Q: What does r²SCAN+D3(BJ)-ATM give for MoTa2 (space group P4/mmm, #123)?
A: The volume is 17 Å³/atom.

Q: What does SevenNet-0 (machine-learned potential) give for neutral O at an interstitial site in AgAu5 (space group Amm2, #38) (36-atom cell, Ag-rich)?
A: The formation energy is 0.8 eV.

Task: estimate the HSE12s result for the (001) face of Ni3Rh2 (space group Immm, #71) (6.4 Å film).
Answer: density of states within about 0.2 eV of the Fermi level 0.388 states/eV per atom, spin polarisation near the Fermi level -46.17 % and largest spin moment on one atom 1.331 μB

Task: estimate the r2SCAN meta-GGA result for Sr3InO (space group Pm-3m).
Answer: density of states within about 0.4 eV of the Fermi level 0.636 states/eV per atom, shear modulus (Hill average) 20.28 GPa, Young's modulus (Hill average) 52.55 GPa, elastic constant C11 54.27 GPa, elastic constant C12 37.22 GPa and elastic constant C44 35.73 GPa